Calculated properties

[SevenNet-0 (machine-learned potential)] SrZn₂O₃ (Immm) (remark: without LO-TO splitting): highest zone-center phonon = 542 cm⁻¹
[WC] Cu2GeS2Te (Imm2) (remark: without LO-TO splitting): highest zone-center phonon = 363 cm⁻¹
[DFT (PBEsol)] LaAgGa (P63/mmc) (remark: without LO-TO splitting): highest zone-center phonon = 172 cm⁻¹
[r2SCAN meta-GGA] LaAu₂Si₂ (P4/nmm) (remark: without LO-TO splitting): highest zone-center phonon = 332 cm⁻¹
[PET-MAD-S 1.6 (machine-learned potential)] Pb₃ZnTe₄ (R-3m) (remark: without LO-TO splitting): highest zone-center phonon = 123 cm⁻¹
[PET-MAD-S 1.6 (machine-learned potential)] B₂NSb, isolated sheet (remark: without LO-TO splitting): highest zone-center phonon = 1151 cm⁻¹
[r2SCAN meta-GGA] Rb2NbVS4 (P-6m2) (remark: without LO-TO splitting): highest zone-center phonon = 413 cm⁻¹
[SevenNet-l3i5 (machine-learned potential)] TiRh₂Al₅ (Cm) (remark: without LO-TO splitting): highest zone-center phonon = 408 cm⁻¹